First-principles data

Q: What does DFT-r2SCAN give for a neutral oxygen self-interstitial in Ca2BiTaO6 (R-3, rhombohedral) (30-site supercell) (remark: doubtful: the cells may differ in a second way, such as a distortion that only some of them made, so their differences needn't come from the stated change)?
A: The calculated widest band gap in the vicinity of the Fermi level is 3.091 eV and the calculated electronic gap between occupied and empty levels is 3.091 eV.

Task: estimate the DFT-r2SCAN result for an iridium atom occupying an aluminum lattice site in NiAs-type AlP (P63/mmc, hexagonal) (Ir doping level: 2.78%).
Answer: lattice parameter a 3.601 angstrom, c-axis lattice parameter 5.682 angstrom, mean dopant–neighbour distance over the 6 closest atoms 2.465 angstrom and relative change in volume per atom -0.251 %

Task: estimate the DFT-r2SCAN result for In6NSbP2As2 (Cm, monoclinic).
Answer: calculated E_gap 0.0 eV

Task: estimate the DFT-PBEsol result for CaCu2O4 (Pmna, orthorhombic) (remark: doubtful).
Answer: static k value 11

Task: estimate the BEEF-vdW result for Zr4ZnInC2 (P-6m2, hexagonal).
Answer: mean density of states in a window of roughly ±0.2 eV centred on EF 0.686 states/eV per atom

Task: estimate the DFT-HSE06 result for a sheet of ordered Sn0.5Ge0.5Te (Pmc21, orthorhombic) (3 monolayers) (remark: doubtful).
Answer: E_vac − E_CBM 3.2 eV

Q: What does LDA+SOC give for TeAsCl (P3m1, trigonal)?
A: The electron band mass is 0.19 m₀.

Q: What does DFT-PBEsol give for the (11-20) surface of BaPt3 (R-3m) (6.8 Å film)?
A: The work function Φ is 4.0 eV.

Q: What does DFT-HSE06 give for CaNiO3 (R-3c, rhombohedral)?
A: The calculated widest band gap in the vicinity of the Fermi level is 0.407 eV and the calculated electronic gap between occupied and empty levels is 0.407 eV.

Task: estimate the DFT-PBEsol result for a silver atom occupying a zinc lattice site in Mg2CdZnO4 (P-4m2, tetragonal) (1 of 8 replaced).
Answer: net spin magnetisation per cell 1 Bohr magnetons and maximum local spin moment 0.326 Bohr magnetons

Q: What does MACE-MPA-0 (machine-learned potential) give for Ti6InGaO2 (Amm2)?
A: The atomic volume is 14 Å3/atom.

Q: What does BEEF-vdW give for Sr2Zn4InAl3 (P-4m2)?
A: The mean density of states in a window of roughly ±0.4 eV centred on EF is 0.385 states/eV per atom.

Q: What does SevenNet-0 (machine-learned potential) give for Hf4IrAu (P4/mmm) (remark: without LO-TO splitting)?
A: The ω_max(Γ) is 133 1/cm.

Q: What does MACE-MPA-0 (machine-learned potential) give for a (100)-oriented Rb4IrO4 surface (I4/m, tetragonal) (d_slab = 8.2 Å) (remark: not the ground state)?
A: The E_surf is 0.4 J/m^2.

Task: estimate the DFT-r2SCAN result for Mo2AsS2 (P-1, triclinic).
Answer: lattice parameter a 3.200 angstrom, unit-cell parameter b 6.324 angstrom and c-axis lattice parameter 8.764 angstrom

Task: estimate the PET-OMAD-S (machine-learned potential) result for a (11-20)-oriented Hf4AuC2P surface (P-6m2, hexagonal) (d_slab = 8.3 Å).
Answer: E_surf 2.3 J/m^2

Task: estimate the DFT-r2SCAN result for the (101) surface of Ti3Zn2Ga (P4/mmm) (8.1 Å film).
Answer: mean nearest-neighbour distance 2.706 angstrom, extent of the slab's atomic coordinates along the surface normal 7.188 angstrom and minimum distance between any two atoms 2.647 angstrom

Q: What does DFT-PBEsol give for ordered W0.2Mo0.8Rh (P4/mmm, tetragonal)?
A: The elastic constant C33 is 507.5 GPa, the elastic constant C44 is 203.7 GPa and the Hill-averaged Poisson ratio is 0.266.

Q: What does PBEsol+DMFT give for an arsenic atom occupying an aluminum lattice site in NiAl2O4 spinel (As doping level: 25%)?
A: The largest screened d-shell local moment in the paramagnetic phase is 1.916 Bohr magnetons and the maximum instantaneous local moment of a d shell is 1.939 Bohr magnetons.

Task: estimate the DFT-r2SCAN result for a (010)-oriented V5Mn6Ge surface (Cmmm, orthorhombic) (d_slab = 18.1 Å) (remark: doubtful).
Answer: E_surf 2.3 J/m^2

In the lab, Si0.5Ge0.5 (alloy, amorphous) shows an optical gap of 1.45 eV (film, hydrogenated a-Si,Ge:H, about 50 at.% Ge, glow discharge, Tauc plot).
Q: What does DFT-r2SCAN give for SiGe (Pmmn)?
A: The calculated widest band gap in the vicinity of the Fermi level is 0.399 eV and the calculated electronic gap between occupied and empty levels is 0.399 eV.

Q: What does DFT-r2SCAN give for Fr3Cu2AgSb2 (C2/m)?
A: The electron band mass is 0.36 m₀.

Q: What does DFT-r2SCAN give for Sr2CuAu3Sn4 (P1, triclinic)?
A: The enthalpy of formation is -0.5 eV per atom.

Q: What does DFT-PBEsol give for Mn3Fe (I4/mmm, tetragonal) (remark: doubtful)?
A: The lattice parameter a is 3.489 angstrom, the c-axis lattice parameter is 13.79 angstrom, the ρ is 8.732 g/cm^3, the mean nearest-neighbour distance is 2.448 angstrom and the minimum distance between any two atoms is 2.447 angstrom.

Task: estimate the PET-OMat-S (machine-learned potential) result for Nb6Mn7 (R-3m).
Answer: enthalpy of formation -0.1 eV per atom

Q: What does r2SCAN+SOC give for the (001) surface of Au5Zn2Al2 (C2/m) (10.4 Å film) (remark: doubtful: it includes the strain energy of another functional's geometry)?
A: The E_surf is 0.7 J/m^2.

Task: estimate the DFT-r2SCAN result for Cs2HgSnTe4 (I-42m, tetragonal).
Answer: calculated widest band gap in the vicinity of the Fermi level 1.012 eV and calculated electronic gap between occupied and empty levels 1.012 eV

Task: estimate the DFT-PBEsol result for Co3Ni2Si5 (P4/mmm, tetragonal).
Answer: atomic volume 11 Å3/atom

Q: What does PET-OMat-S (machine-learned potential) give for AgHg2AlS4 (Ama2, orthorhombic)?
A: The elastic-constant Debye temperature TD is 159.5 K.

Task: estimate the DFT (LDA) result for P substituting for Te in Zr7Te (Fm-3m) (1 in 4).
Answer: mean density of states in a window of roughly ±0.4 eV centred on EF 1.210 states/eV per atom

Q: What does SevenNet-l3i5 (machine-learned potential) give for Ag2Ga2SO3 (C2)?
A: The enthalpy of formation is -1.0 eV per atom.

Q: What does DFT (LDA) give for a (001)-oriented NbIr2 surface (I41/amd, tetragonal) (d_slab = 6.0 Å)?
A: The work function Φ is 5.2 eV.